* O-covered Mo(110) (0.50 ML, threefold sites, 2×1), surface Mo atom (bonded to 2 O and 10 Mo, and to O of the adsorbate; 1.1 Å below the adsorbate-free surface's top heavy atom) beside intact adsorbed tBuCOOH, adsorbate coverage of 0.89 per nm²: r²SCAN on r²SCAN+rVV10 geometries Mo Bader charge (ground state) 0.74 e, Bader charge on Mo in the core-hole state, including the charge of the hole 0.28 e